At the r²SCAN level, Mo₂Ge [P4/nmm] shows a crystallographic density D_x of 9.370 g/cc, a nearest-neighbor distance averaged over all atoms of 2.593 Å, a lattice parameter along the a axis of 3.687 Å, a lattice parameter c of 6.897 Å and an average distance from the Mo site to the atoms in its nearest-neighbour shell of 2.648 Å.
At the r²SCAN level, AgRh₂La₂ [P2/m] ((001) in-plane biaxial strain of -2.4%) shows a DOS near E_F (about ±0.2 eV) of 0.510 states/eV per atom, a strain energy per atom of 14.75 meV/atom and a direction-averaged in-plane stress σ_ip (positive for tension) of -4.331 GPa.